First-principles data

HSE06 run on SnGaMn (#139), (001) slab, 18.3 Å film finished: density of electronic states g(E) within roughly 0.2 eV on either side of the Fermi level = 0.322 states/eV per atom, spin polarisation in the vicinity of the Fermi level = -7.95 %, maximum local spin moment = 3.788 Bohr magnetons
PBEsol run on ZnCdMg6O8 (#12) finished: formation energy from the elements = -2.35 eV/atom
BEEF-vdW run on Co3Ti2Y (#123), (110) slab, 10.5 Å film (remark: doubtful: it includes the strain energy of another functional's geometry) finished: surface formation energy = 1.51 J/m^2
PET-OMat-S (machine-learned potential) run on InCuAgY (#216) finished: bulk modulus B_0 = 77 GPa
BEEF-vdW run on Zn3AgAu12 (#123), neutral Au self-interstitial (Au_{i}), 32-atom cell (remark: doubtful) finished: density of electronic states g(E) within roughly 0.4 eV on either side of the Fermi level = 0.265 states/eV per atom
HSE06 run on Al4NiPtRu2 (#123), (110) slab, 4.3 Å film (remark: doubtful) finished: density of electronic states g(E) within roughly 0.2 eV on either side of the Fermi level = 0.521 states/eV per atom
rVV10 run on MoO2Cl2 (Pmc21), sheet, 2 layers finished: IP = 8.10 eV
PBEsol run on hexagonal RuScSi finished: formation energy from the elements = -0.96 eV/atom
PBEsol+D3(BJ) run on Ca2PbBr6 (P-31m), (10-10) surface, 12.6 Å film finished: IP = 6.54 eV
HSE06 run on Pb6Cd2SeTe7 (Pm), neutral Cd-on-Pb antisite (site 6 of 6), 32-atom cell, from the pure elements (remark: doubtful: it includes the strain energy of another functional's geometry) finished: defect formation enthalpy ΔH_f = 0.21 eV
r2SCAN run on Ga5PdSc3 (#157), neutral Sc vacancy (V_{Sc}), 27-atom cell finished: density of electronic states g(E) within roughly 0.4 eV on either side of the Fermi level = 0.335 states/eV per atom
r2SCAN run on PbK4F6 (#167), neutral Pb vacancy (V_{Pb}), 44-atom cell, from the pure elements finished: defect formation enthalpy ΔH_f = 3.78 eV
HSE06 run on AlCo2Mo (#225) finished: total magnetic moment per atom = 0.75 μB per atom
SevenNet-l3i5 (machine-learned potential) run on In2Te3 (#167) finished: formation energy from the elements = -0.22 eV/atom [observed: In2Te3 (F-43m): formation enthalpy -191.7 kJ/mol]
SOGGA run on WNiAl (Cmmm), (100) surface, 8.1 Å film finished: E_vac − E_F = 4.52 eV
PBEsol run on Co2FeSi (Fm-3m), Ge substituting for Fe, 1 in 8 finished: length of lattice vector a = 5.559 angstrom, mean dopant–neighbour distance over the 8 closest atoms = 2.392 angstrom, volumetric strain based on volume per atom = 0.502 %